majindeite (Mg$_2$Mo$_3$O$_8$), (10$\bar{1}$0) slab, top layer 2 O, then Mg$_2$O$_2$; r2SCAN+U; surface energy: 1.9 J/m²
Cr3Si [Pm-3n], (100) surface, ending in half a plane of Cr over Cr2Si; r²SCAN; surface energy: 2.4 J/m²
La$_2$TeF$_4$(0001) surface [R$\bar{3}$m], top layer F, then F and La; r²SCAN; surface energy: 0.7 J/m²
ZrAu$_3$(010) surface [Pmmn], top layer half a plane of Au, then ZrAu; r²SCAN; surface energy: 1.4 J/m²
SrTi(PO$_4$)$_2$(20$\bar{1}$) surface [C2/c], top layer half a plane of SrO$_2$, then 2 O; r²SCAN; surface energy: 0.9 J/m²
Ta$_5$Si(001) surface [Cmmm], top layer half a plane of Ta$_2$Si, then 3 Ta; r²SCAN; surface energy: 2.8 J/m²
AgBiO$_3$(0001) surface [R$\bar{3}$], top layer Ag, then 3 O; r²SCAN; surface energy: 0.3 J/m²
Pd$_5$InAs(001) surface [P4/mmm], top layer half a plane of As, then 2 Pd; r²SCAN; surface energy: 1.5 J/m²
double perovskite Sr$_2$InNbO$_6$(010) surface [P2$_1$/c], top layer O, then O and Sr; r²SCAN; surface energy: 1.3 J/m²
Sr$_3$HfTi$_2$O$_9$(10$\bar{1}$2) surface [P$\bar{3}$m1], top layer half a plane of O, then Sr$_3$HfTi$_2$O$_3$; r²SCAN; surface energy: 1.3 J/m²
HfS2 [P63/mmc], (0001) surface, ending in S over Hf; r2SCAN+rVV10; surface energy: 0.1 J/m²
LiGe(001) surface [I4$_1$/amd], top layer Li, then Ge; r²SCAN; surface energy: 0.4 J/m²
WC-type NbN [P-6m2], (0001) surface, ending in half a plane of N over Nb; r²SCAN; surface energy: 3.4 J/m²
Zr$_2$Cr$_3$Mn(20$\bar{1}$) surface [C2/m], top layer half a plane of Cr, then Zr; r²SCAN; surface energy: 2.3 J/m²
Sr2CuWO6 [I4/m], (001) surface, ending in half a plane of Sr over O; r²SCAN; surface energy: 1.2 J/m²
TaW$_8$Mo$_3$(20$\bar{1}$) surface [C2/m], top layer half a plane of Ta, then Mo; r²SCAN; surface energy: 4.0 J/m²
tetragonal ZrOS(001) surface, top layer S, then Zr; r²SCAN; surface energy: 0.5 J/m²
cubic SrRuO$_3$(210) surface [Pm$\bar{3}$m], top layer half a plane of SrO, then RuO$_2$; r²SCAN; surface energy: 1.4 J/m²
MgMo3S4 [P-1], (100) surface, ending in Mg over S; r²SCAN; surface energy: 0.5 J/m²
Sr$_2$NiScPO$_3$(110) surface [P4/nmm], top layer half a plane of NiO$_2$, then Sr$_2$ScPO; r²SCAN; surface energy: 1.3 J/m²
SrPd$_2$Al$_5$(100) surface [Immm], top layer SrPd$_2$Al$_5$, then SrPd$_2$Al$_5$; r²SCAN; surface energy: 1.3 J/m²
CaLaAl$_3$O$_7$(100) surface [P2$_1$], top layer half a plane of La, then Ca; r²SCAN; surface energy: 1.4 J/m²
LaCuTeS(011) surface [P2$_1$/c], top layer Te, then La; r²SCAN; surface energy: 0.6 J/m²
CuAl(010) surface [Pnma], top layer CuAl, then CuAl; r²SCAN; surface energy: 1.4 J/m²
Zr$_3$Cr$_2$Ga$_6$(001) surface [Pmmn], top layer 2 Ga, then 2 Zr, 2 Ga and Zr; r²SCAN; surface energy: 1.7 J/m²
Ga$_2$GeS(110) surface [I$\bar{4}$2d], top layer Ga$_2$GeS, then Ga$_2$GeS; r²SCAN; surface energy: 0.7 J/m²
LaMgGe(101) surface [P4/nmm], top layer La, then Mg; r²SCAN; surface energy: 1.1 J/m²
C10H12Br10S8 [P-1], (121) surface, ending in H over H and C3H2S4Br4; r2SCAN+rVV10; surface energy: 0.1 J/m²
CuPt$_2$S$_4$(001) surface [P2/m], top layer half a plane of Pt, then Cu; r²SCAN; surface energy: 0.7 J/m²
antifluorite Rb$_2$O(110) surface, top layer half a plane of Rb$_2$O, then Rb$_2$O; r2SCAN+rVV10; surface energy: 0.3 J/m²
Ba2Sc2Bi2S [I4/mmm], (101) surface, ending in half a plane of ScS over Ba; r2SCAN+rVV10; surface energy: 0.8 J/m²
wurtz-stannite AgCd$_2$GaSe$_4$(110) surface, top layer Ag, then Se; r2SCAN+rVV10; surface energy: 0.4 J/m²